HF attack on an InCl2(H2O)-OIn(OH)2(H2O) cluster representing In2O3 with In–O bond rupture in aqueous medium, extra explicit waters: 3, etchant: 1 M, path: new group binds to the metal first by LC-ωPBE-D3(BJ)/SMD//B3LYP-D4 (remark: this method missed its lab check; includes the metal's uptake of water; the metal may hold too few waters; forms with a further bridge, which can be much lower, were left out) -> Gibbs free energy of the reactant complex relative to the separated reactants at 25 °C -48.6 kJ mol⁻¹, relative Gibbs energy of TS1 (In-F formation, 25 °C, separated reactants taken as zero) -22.7 kJ mol⁻¹, G(intermediate) − G(separated reactants) at 25 °C (bond intact, new non-aqua ligand on the metal) -64.8 kJ mol⁻¹, ΔG_TS2 relative to the free reactants (In-O breaking, T = 25 °C) -31.6 kJ mol⁻¹, ΔG(separated reactants → product complex) at 25 °C -45.2 kJ mol⁻¹
hydrolytic Si–N scission by the acid H3O⁺(aq) in a SiF3-NHSiF3 cluster representing silicon nitride, extra explicit waters: 3, etchant: 1 M, mechanism: associative by PBE0-D3(BJ)/SMD//B3LYP-D4 (remark: this method missed its lab check; probably too high, as the hydronium must stay beside the bond) -> Gibbs free energy of the reactant complex relative to the separated reactants at 25 °C 30.6 kJ mol⁻¹, relative Gibbs energy of TS1 (Si-O formation, 25 °C, separated reactants taken as zero) 46.4 kJ mol⁻¹, ΔG of the first intermediate (adduct) vs. separated reactants at 25 °C 35.2 kJ mol⁻¹, second-intermediate free energy referenced to the free reactants (adduct, 25 °C) 38.9 kJ mol⁻¹, TS3 free energy referenced to the free reactants (H transfer, 25 °C) 44.0 kJ mol⁻¹, relative Gibbs energy of intermediate 3 (adduct, 25 °C, separated reactants = 0) 22.3 kJ mol⁻¹
H3PO4 attack on a Si(OSiH3)F2-OSiH3 cluster representing SiO2 with Si–O bond rupture in aqueous medium, extra explicit waters: 4, etchant: 1 M, mechanism: associative by PBE0-D3(BJ)/SMD//B3LYP-D4 (remark: this method missed its lab check) -> Gibbs free energy of the reactant complex relative to the separated reactants at 25 °C 29.5 kJ mol⁻¹, relative Gibbs energy of TS1 (Si-O formation, 25 °C, separated reactants taken as zero) 49.7 kJ mol⁻¹, ΔG of the first intermediate (adduct) vs. separated reactants at 25 °C 31.4 kJ mol⁻¹, second-intermediate free energy referenced to the free reactants (adduct, 25 °C) 46.5 kJ mol⁻¹, Gibbs free energy of TS3 (Si-O bond cleavage) relative to the separated reactants at 25 °C 56.4 kJ mol⁻¹, ΔG(separated reactants → product complex) at 25 °C 46.1 kJ mol⁻¹
aqueous H2O2 + HF oxidation of the Si–H bond of SiF3-H, 1 mol dm⁻³ preassociated etchant, 3 further water molecules treated explicitly, oxidation in more than one elementary step by r2SCAN-D4/SMD//B3LYP-D4 (remark: this method missed its lab check) -> Gibbs free energy of the reactant complex relative to the separated reactants at 25 °C 22.8 kJ mol⁻¹, ΔG_TS1 referenced to the separate reactants (Si–O bond making and H transfer, T = 25 °C) 31.8 kJ mol⁻¹, ΔG(INT) vs. separated reactants (adduct, 25 °C) 15.6 kJ mol⁻¹, TS2 free energy at 25 °C referenced to infinitely separated reactants (H-O bond making, Si-H and O-O bond breaking) 30.0 kJ mol⁻¹, ΔG(separated reactants → product complex) at 25 °C -477.3 kJ mol⁻¹
aqueous cleavage of the Ge-H bond of Ge(GeH3)3-H (a cluster model of germanium) by acid hydrolysis with H3O⁺, explicit solvation by 3 extra waters, 1 molar etchant, direct channel, not via an adduct by ωB97M-V/C-PCM//B3LYP-D4 (remark: this method missed its lab check) -> Gibbs free energy of the reactant complex relative to the separated reactants at 25 °C 59.5 kJ mol⁻¹, Gibbs energy of activation Δ‡G from separated reactants (germanium–oxygen bond formation, germanium–hydrogen bond cleavage and 2 hydrogen transfers, T = 25 °C) 156.3 kJ mol⁻¹, ΔG(separated reactants → product complex) at 25 °C 46.4 kJ mol⁻¹
hydrolytic cleavage of the tantalum–oxygen bond of the Ta2O5 model compound TaO(OH)2-OTaO(OH)2 by H2O in an aqueous medium, 2 extra explicit H2O, pure water, hydrolysis reaction by LC-ωPBE-D3(BJ)/SMD//B3LYP-D4 (remark: this method missed its lab check; includes the metal's uptake of water; the metal may hold too few waters; forms with a further bridge, which can be much lower, were left out) -> Gibbs free energy of the reactant complex relative to the separated reactants at 25 °C -67.6 kJ mol⁻¹, ΔG(separated reactants → product complex) at 25 °C -13.6 kJ mol⁻¹
oxidation of the Ge–Si bond in SiGe (modeled by the cluster GeH(SiH3)(OH)-SiH3) by H2O2 combined with HF in aqueous solution, 1 mol dm⁻³ preassociated etchant, 3 further water molecules treated explicitly, oxidation in more than one elementary step by r2SCAN-D4/SMD//B3LYP-D4 (remark: this method missed its lab check) -> Gibbs free energy of the reactant complex relative to the separated reactants at 25 °C 15.0 kJ mol⁻¹, Gibbs free energy of the first transition state (Si-F bond formation and 2 H transfers) relative to the separated reactants at 25 °C 60.2 kJ mol⁻¹, ΔG of the pre-cleavage intermediate measured from the separated reactants at 25 °C 28.2 kJ mol⁻¹, Gibbs energy of the second transition state relative to the separated reactants (Ge-O forms, Si-O forms, Ge-Si breaks, O-O breaks and 2 H transfers, 25 °C) 46.5 kJ/mol, ΔG(separated reactants → product complex) at 25 °C -432.6 kJ mol⁻¹
acid hydrolysis of the Sn–N bond by aqueous H3O⁺ in the SnF3-NHSn(OH)3 cluster model of an oxidized tin nitride surface, with 3 extra water molecules treated explicitly, 1 mol L⁻¹ etchant, via hydrolysis by ωB97M-V/SMD//B3LYP-D4 (remark: this method missed its lab check; includes the metal's uptake of water; the metal may hold too few waters; forms with a further bridge, which can be much lower, were left out) -> Gibbs free energy of the reactant complex relative to the separated reactants at 25 °C -173.8 kJ mol⁻¹, free energy of the activated complex relative to the isolated reactants, Sn-N rupture and H transfer, 25 °C -84.3 kJ mol⁻¹, ΔG(separated reactants → product complex) at 25 °C -180.5 kJ mol⁻¹
the aqueous cleavage of the Hf-N bond of Hf(OH)3-NH2 (a cluster model of the oxidised surface of a nitride of Hf) by HCl, 3 further explicit waters, etchant at 1 mol/L, its parts already together, a path on which the metal first binds the new group by LC-ωPBE-D3(BJ)/SMD//B3LYP-D4 (remark: this method missed its lab check; includes the metal's uptake of water; the metal may hold too few waters) -> Gibbs free energy of the reactant complex relative to the separated reactants at 25 °C -162.3 kJ mol⁻¹, relative Gibbs energy of TS1 (Hf-Cl formation, 25 °C, separated reactants taken as zero) -118.1 kJ mol⁻¹, G(intermediate) − G(separated reactants) at 25 °C (bond intact, new non-aqua ligand on the metal) -160.1 kJ mol⁻¹, ΔG(TS2, Hf–N cleavage + H transfer) vs. separated reactants at 25 °C -98.7 kJ mol⁻¹, ΔG(separated reactants → product complex) at 25 °C -157.1 kJ mol⁻¹
the aqueous cleavage of the Si-N bond of SiF3-NHSi(CH3)3 (a cluster model of SiCN) by HF with H3O⁺, 3 further explicit waters, etchant at 1 mol/L, its parts already together, associative path by LC-ωPBE-D3(BJ)/SMD//B3LYP-D4 (remark: this method missed its lab check) -> Gibbs free energy of the reactant complex relative to the separated reactants at 25 °C 33.8 kJ mol⁻¹, ΔG(INT) vs. separated reactants (adduct, 25 °C) -33.3 kJ mol⁻¹, ΔG_TS2 relative to the free reactants (Si-N breaking, T = 25 °C) 31.1 kJ mol⁻¹, ΔG(separated reactants → product complex) at 25 °C -76.6 kJ mol⁻¹
aqueous oxidation of the Si-Si bond of SiH2-SiH2 in the ring SiH2(SiH2)5 (a cluster model of amorphous silicon) by peracetic acid, 3 extra explicit waters, c(etchant) = 1 mol/L, oxidation in one step by r2SCAN-D4/SMD//B3LYP-D4 (remark: this method missed its lab check) -> Gibbs free energy of the reactant complex relative to the separated reactants at 25 °C 28.8 kJ mol⁻¹, Gibbs energy barrier ΔG‡ from separated reactants, Si-Si and O-O rupture with 2 Si-O bonds formed and 4 H transfers, 25 °C 75.2 kJ mol⁻¹, ΔG(separated reactants → product complex) at 25 °C -437.6 kJ mol⁻¹
aqueous HF/H3O⁺ cleavage of the Si-H bond in Si(OH)3-H, 3 additional explicit water molecules, 1 M preassociated etchant, associative pathway by ωB97M-V/C-PCM//B3LYP-D4 (remark: this method missed its lab check) -> Gibbs free energy of the reactant complex relative to the separated reactants at 25 °C 27.9 kJ mol⁻¹, ΔG_TS1 referenced to the separate reactants (Si–F bond making and H transfer, T = 25 °C) 70.8 kJ mol⁻¹, ΔG(INT) vs. separated reactants (adduct, 25 °C) 53.8 kJ mol⁻¹, free energy of the second transition state (Si–H bond breaking and hydrogen transfer) with respect to the isolated reactants at 25 °C 75.4 kJ mol⁻¹, ΔG(separated reactants → product complex) at 25 °C -90.1 kJ mol⁻¹
bond-breaking attack by water, assisted by H2NCH2CH2NH2, on the Si–C bond of the low-k SiOCH model cluster Si(OH)2F–CH3 in the aqueous phase, extra explicit waters: 3, etchant: 1 M, mechanism: associative by LC-ωPBE-D3(BJ)/SMD//B3LYP-D4 (remark: this method missed its lab check) -> Gibbs free energy of the reactant complex relative to the separated reactants at 25 °C -1.9 kJ mol⁻¹, Gibbs free energy of the first transition state (Si-O bond formation and 2 H transfers) relative to the separated reactants at 25 °C 51.4 kJ mol⁻¹, ΔG(INT) vs. separated reactants (adduct, 25 °C) 26.3 kJ mol⁻¹, TS2 free energy relative to the reactants at infinite separation (Si-C breaking, transfer of 2 H, T = 25 °C) 137.7 kJ mol⁻¹, ΔG(separated reactants → product complex) at 25 °C -90.5 kJ mol⁻¹
wet chemical oxidation of the Si-Si bond in silicon (cluster model Si(SiH3)(OH)2-SiH3) by aqueous HO2⁻, 2 additional explicit water molecules, 1 M etchant, stepwise oxidation by r2SCAN-D4/SMD//B3LYP-D4 (remark: this method missed its lab check) -> Gibbs free energy of the reactant complex relative to the separated reactants at 25 °C -14.2 kJ mol⁻¹, relative Gibbs energy of TS1 (Si-O formation, 25 °C, separated reactants taken as zero) 12.3 kJ mol⁻¹, ΔG(INT) vs. separated reactants (adduct, 25 °C) -4.5 kJ mol⁻¹, TS2 free energy relative to the sum of the isolated reactants (Si-O forms as Si-Si and O-O break with H transfer, T = 25 °C) -16.4 kJ mol⁻¹, ΔG(separated reactants → product complex) at 25 °C -548.3 kJ mol⁻¹
aqueous-phase rupture of the Si-H bond of the Si model Si(SiH3)(OH)2-H by HF accompanied by H3O⁺, 3 additional explicit water molecules, 1 M preassociated etchant, associative pathway by LC-ωPBE-D3(BJ)/SMD//B3LYP-D4 (remark: this method missed its lab check) -> Gibbs free energy of the reactant complex relative to the separated reactants at 25 °C 22.8 kJ mol⁻¹, Gibbs free energy of the first transition state (Si-F bond formation and 3 H transfers) relative to the separated reactants at 25 °C 53.9 kJ mol⁻¹, ΔG(INT) vs. separated reactants (adduct, 25 °C) 12.6 kJ mol⁻¹, G_TS2 − ΣG(isolated reactants) at 25 °C (cleavage of the Si–H bond accompanied by 2 H transfers) 73.0 kJ mol⁻¹, ΔG(separated reactants → product complex) at 25 °C -79.7 kJ mol⁻¹
neutral hydrolysis of the Sn–N bond of Sn(OH)3-NHSn(OH)3 (a model cluster for the oxidized tin nitride surface) in water, 3 extra explicit H2O, pure water, hydrolysis reaction by PBE0-D3(BJ)/SMD//B3LYP-D4 (remark: this method missed its lab check; includes the metal's uptake of water; the metal may hold too few waters; forms with a further bridge, which can be much lower, were left out) -> Gibbs free energy of the reactant complex relative to the separated reactants at 25 °C -90.8 kJ mol⁻¹, ΔG(separated reactants → product complex) at 25 °C -98.5 kJ mol⁻¹